formula & space group & system & theory & result & measured \\
\hline
B20 PtAl & P2₁3 & Pd_Al defect, site fraction 1/16 & PBEsol & electronic density of states near the Fermi level (within about 0.4 eV) 0.330 states/eV per atom & - \\
ZnInAsTe & R3m & (11-20) surface plane, slab thickness = 6.4 Å & HSEsol+SOC & ionization potential (IP) 5.5 eV & - \\
UPtGa & P-62m & - & PBEsol & a 6.898 Å; c 4.091 Å; calculated density 14.86 g/cc; mean nearest-neighbor separation 2.733 Å; average distance d_avg from Pt to the 9 nearest atoms 2.795 Å & a = 7.057 Å (Fe2P type) \\
BaPd₂Cu₃ & P6/mmm & Ag_Pd defect, site fraction 1/12 & r2SCAN & electronic density of states near the Fermi level (within about 0.4 eV) 0.280 states/eV per atom & - \\